Simulation summary

formula & space group & case & theory & result \\
\hline
Sc2MoN2O2 & P-6m2, hexagonal & - & PBEsol & atomic volume 11.9 Å^3/atom \\
WSSe & - & freestanding sheet, +1% equibiaxial in-plane strain & GFN1-xTB (tight binding) & electron effective mass 0.41 m_0 \\